{"compound": "interstitial C at the asymmetric 22° grain boundary (10 -9 -1 7)/(5 -11 6 7) in hcp Ru", "system": "site ranked 53 of 101 from the most stable by a learned potential, 0.84 solute atoms per nm²", "method": "RPBE", "remark": "not checked against measurements", "segregation energy from its most stable site in bulk Ru (negative if bound) [eV]": -0.68}
{"compound": "α-cristobalite SiO2(101) with 4.9 single silanols per nm²", "system": "adsorbed product of the step O-MoCl4* + H2O → O-MoCl3(OH)* + HCl (earlier: MoCl5 binds at O-H and loses Cl as HCl), coverage 0.61 per nm²", "method": "r2SCAN on r2SCAN+rVV10 geometries", "remark": "the product may have lower forms", "shift of the vacuum level by the adsorbate (relative to the adsorbate-free surface) [eV]": 0.23}
{"compound": "a 6-atom Ti cluster on graphene", "system": "unreacted with the surface", "method": "rev-vdW-DF2", "remark": "the same calculation in r2SCAN+rVV10 missed its lab check", "energy of the heaped or upright form less the flat-lying form [eV]": -0.95}
{"compound": "planar-constrained hexagonal h-Al₀.₆₇Sc₀.₃₃N with 16.7% of the cations replaced by B", "system": "film constrained in plane to the (0001) net of the wurtzite phase, equibiaxial strain 0%, alloy modeled by one Al₂₄Sc₁₆B₈N₄₈ SQS", "method": "LDA", "remark": "not checked against measurements", "energy relative to the wurtzite film [meV per formula unit]": 181.2}
{"compound": "Ca and Ti co-doped wurtzite AlN (25% and 25% of cation sites, respectively)", "system": "zero external stress, random alloy modelled by one Al₂₄Ca₁₂Ti₁₂N₄₈ SQS", "method": "HSE06 on r2SCAN+rVV10 geometries", "remark": "this method missed its lab check", "calculated band gap (counting any defect levels) [eV]": 2.5}
{"compound": "isolated neutral He–Au diatomic system", "system": "lowest electronic state found, positive when Au carries the partial positive charge", "method": "scalar-relativistic r2SCAN", "dipole moment (0.1 Å apart) [D]": -0.33, "dipole moment (0.125 Å apart) [D]": -0.32, "dipole moment (0.15 Å apart) [D]": -0.33, "dipole moment (0.2 Å apart) [D]": -0.39, "dipole moment (0.25 Å apart) [D]": -0.47, "dipole moment (0.3 Å apart) [D]": -0.57}
{"compound": "amorphous InGaZnO4", "system": "O atom (bonded to 1 In and 2 Ga; 2.70 Å from the defect) at interstitial H (charge -1; as a hydroxyl; nearest metals Ga at 2.5 Å, Ga at 2.5 Å, Ga at 2.8 Å, Ga at 2.9 Å and In at 3.0 Å)", "method": "r2SCAN", "remark": "such values missed their lab check; a learned potential made the glass; metals trap two of the electrons, and in HSE06 such forms are almost never as stable as charge +1; includes a lasting rearrangement of the glass", "quadrupole coupling C_Q of ¹⁷O [MHz]": 3.61, "field-gradient asymmetry η": 0.39}
{"compound": "monoclinic HfO2", "space_group": "P21/c", "system": "interstitial Co, charge 0, spin 1/2, about C1 symmetry, nucleus: O with 1 Co at 2.01 Å and 3 Hf at 2.12 to 2.16 Å, 2.01 Å from the atom with the most spin", "method": "HSE06", "principal ¹⁷O hyperfine value (smallest in size) [MHz]": -10.2, "principal ¹⁷O hyperfine value (middle in size) [MHz]": -11.5, "principal ¹⁷O hyperfine value (largest in size) [MHz]": -24.3, "core-polarization part of the isotropic ¹⁷O hyperfine coupling [MHz]": 2.55}
{"compound": "Ta₄N₅", "space_group": "I4/m, #87", "system": "Cu-for-N substitution (Cu_N), lowest-energy inequivalent site, rich limits bounded by the elemental phases or spontaneous vacancy formation, competing compounds not considered", "method": "r2SCAN", "remark": "not checked against measurements", "solution energy (Ta-rich, Cu from bulk Cu) [eV]": 1.61, "solution energy (N-rich, Cu from bulk Cu) [eV]": 3.18}
{"compound": "bare Mo(110)", "system": "surface Mo atom (bonded to 10 Mo, and to N of the adsorbate; 0.1 Å above the adsorbate-free surface's top heavy atom; one of 2 alike) beside the adsorbed product of the step SiH3(NiPr2) → SiH3* + NiPr2*, coverage 0.89 per nm²", "method": "r2SCAN on r2SCAN+rVV10 geometries", "remark": "the product may have lower forms", "Bader charge of Mo (ground state) [e]": 0.26, "Bader charge of Mo (with the core hole, counting its charge) [e]": -0.18}
{"compound": "wurtzite AlN with 41.7% Sc on the cation sublattice", "system": "(0001) film, -1% biaxial strain, one Al₂₈Sc₂₀N₄₈ SQS, single-domain", "method": "r2SCAN+rVV10", "remark": "not checked against measurements", "piezoelectric constant e31 [C/m²]": -0.78, "piezoelectric constant e15 [C/m²]": -0.28, "piezoelectric constant e31,f of a clamped film [C/m²]": -2.50}
{"compound": "SiO₂ on (110) silicon", "system": "Si dangling bond (backed by three Si, a centre of the Pb family) near the interface, 0.9 Å into the Si from interface 1, total charge 0, reaction: Si• + NH3 → Si-NH2 + H", "method": "HISS", "remark": "one path at one site in one model; the released atom ends up bonded, not free; an end point may not be fully relaxed; more than one step, with one saddle converged; not checked against measurements", "energy of the transition state relative to the neutral dangling bond alone and NH3 in the gas [eV]": 1.33}